Simulation summary

Pt3AgAuCu2 (P1)
functional: r2SCAN
cell volume per atom: 15 Å³/atom

Ag3Au3Mg2 (Immm)
functional: PET-OMat-S (machine-learned potential)
remark: without LO-TO splitting
ω_max(Γ): 236 cm⁻¹

GaSSe (P1), neutral S monovacancy (3-fold site), 36-atom simulation cell, with respect to the elemental phases
functional: PET-MAD-S 1.6+D3(BJ) (machine-learned potential)
E_f: 2.9 eV

Al3As6B2Ga (P3m1), Sn incorporated on the As sublattice (site 6 of 6), on 1 of 18 sublattice sites
functional: PBEsol
substitution energy E_sub: 1.8 eV